First-principles data

hybrid DFT (HSE06) gives Sr2Ca2FePtO8 (Amm2) a largest on-site spin moment of 3.566 μB.